Simulation summary

ZnMnTi2O6 [R3] was studied in DFT-HSE06, where its maximum atomic magnetic moment μ_max equals 4.17 Bohr magnetons, its magnetization equals 0.00 T and its ferromagnetic stabilization energy relative to the lowest competing magnetic order equals -3 meV per magnetic atom.

Co2CuGe2 [P3m1, no. 156] was studied in DFT-r2SCAN (remark: the magnetic order is undecided), where its maximum atomic magnetic moment μ_max equals 0.92 Bohr magnetons, its magnetization equals 0.00 T, its absolute DOS spin polarization at EF equals 0.00 % and its ferromagnetic stabilization energy relative to the lowest competing magnetic order equals -1 meV per magnetic atom.